First-principles data

* Ni5Si3 (space group Pbam): a learned potential height above the crystal of the lowest other structure that a search finds, as a learned potential, and not DFT, relaxes both -18 meV per atom